We ran DFT-LDA on YTaGe (P4/nmm) and found that its shear modulus of elasticity is 37 GPa and its Young's modulus of elasticity is 101 GPa. We ran r²SCAN on HfMnNi6 (P63/mmc) and found that its bulk modulus B_0 is 186 GPa. We ran r²SCAN on Sr2Zn3As2O2 (I4/mmm) and found that its bulk modulus B_0 is 75 GPa. When BaGe2P2 (P42mc) is calculated with r2SCAN+rVV10, the density ρ is 4.63 g cm⁻³, the energy relative to competing phases is -21 meV per atom and the atomisation energy per atom is 4.13 eV/atom. Experimentally, BaGe2P2 (P42mc) has a density of 4.6 g/cm³ (single crystal, measured density). When interstitial N in NbNi5Cu2 (I4/mmm) is calculated with r²SCAN, the N–host binding energy for a single guest atom is -0.14 eV, the lattice volume expansion due to a single nitrogen interstitial is 8.8 Å^3 and the change in total magnetic moment of the cell on adding one N atom is 0.00 Bohr magnetons. We ran GGA-PBEsol on the (111) face of VIr3 (Pm-3m) and found that its γ_surf is 2.89 J/m². When Y4CO3 (P2/c) is calculated with r²SCAN, the enthalpy of formation is -2.56 eV/atom. When the (10-11) face of Fe3In2 (R-3m) is calculated with r²SCAN, the WF is 4.41 eV.